DFT results

Formula	Symmetry	System	Method	Result
Nb2Cu	-	(001) film, about 9 Å thick, with V for the outermost Nb	HSE06 hybrid DFT	magnetization M 0.76 μB/atom
Al₂BAs₃	I-4m2, #119	neutral arsenic-on-boron antisite (As_{B}), 30-atom cell	PBE0	computed ε(lowest unoccupied) − ε(highest occupied) 1.019 eV